According to r2SCAN on r2SCAN+rVV10 geometries, a free-standing HfO2 slab (parent phase: polar orthorhombic Pca21, orientation: (111), cation layers: 5) (bulk P along [001], HF surface density of 4 per 45 Å² on each of the two faces) (remark: not checked against measurements; some molecules are loosely bound and turn easily; sensitive to the arrangement of H) has a vacuum level (VL) offset of the +P face with respect to the −P face of -2.63 eV.

According to PBEsol + Boltzmann transport with a constant mean free path, orthorhombic Sc3P2 [Pnma, orthorhombic] (r²SCAN geometry, b < a < c setting) (remark: not checked against measurements) has a transverse ordinary magnetoresistance Δρ/ρ_0 (three-axis mean, B × mean free path = 100 T·nm) of 1.7 %, a transverse ordinary magnetoresistance Δρ/ρ_0 (three-axis mean, B × mean free path = 1000 T·nm) of 51 %, an orbital Δρ/ρ (B ∥ I, three-axis average, Bℓ = 100 T nm) of 0.60 % and an orbital Δρ/ρ (B ∥ I, three-axis average, Bℓ = 1000 T nm) of 15 %.